Calculated properties

When Pd_Ti in rocksalt titanium carbide (on 1 of 16 sublattice sites) is calculated with r2SCAN, the lattice constant a is 4.331 Å, the mean distance from the doped site to its 6 nearest neighbours is 2.201 Å and the change in volume per atom is 0.258 %.
When Zn substituting for Tl in Tl2ReCl6 (Fm-3m) (1 in 8) is calculated with r2SCAN (remark: not the ground state; doubtful), the lattice constant a is 9.854 Å.
When monoclinic vanadium selenide V₂Se₃ (C2/m) is calculated with r²SCAN+D3(BJ), the lattice constant a is 13.00 Å, the lattice constant b is 3.197 Å and the lattice constant c is 11.35 Å.
When Se_S (site 1 of 3) in a sheet of iron niobium sulfide FeNb₂S₆ (on 1 of 18 sublattice sites) is calculated with r2SCAN, the lattice constant a is 3.315 Å, the lattice constant b is 17.71 Å, the height between the outermost atoms is 3.623 Å, the mean distance from the doped site to its 3 nearest neighbours is 2.548 Å and the change in area per atom is 0.488 %.
We ran r2SCAN on Sc2CoPt3Si4 (P-4m2) and found that its lattice constant a is 3.851 Å and its lattice constant c is 10.45 Å.
When monoclinic PdGeS₄ (P2/m) is calculated with HSE06+D3, the lattice constant a is 5.660 Å, the lattice constant b is 3.438 Å, the lattice constant c is 5.932 Å, the density is 4.421 g/cm³, the mean distance to the nearest neighbour is 2.359 Å and the mean distance from Pd to its 6 nearest neighbours is 2.362 Å.
We ran r2SCAN on Li substituting for K in KAcCl4 (P4/mmm) (1 in 4) and found that its lattice constant a is 4.987 Å, its lattice constant c is 7.274 Å, its mean distance from the doped site to its 8 nearest neighbours is 3.226 Å and its change in volume per atom is -1.825 %.
When monoclinic intermetallic Pd₅Ag (C2/m) is calculated with r2SCAN, the lattice constant a is 4.833 Å, the lattice constant b is 8.340 Å, the lattice constant c is 4.837 Å, the density is 11.59 g/cm³, the mean distance to the nearest neighbour is 2.766 Å and the mean distance from Ag to its 12 nearest neighbours is 2.789 Å.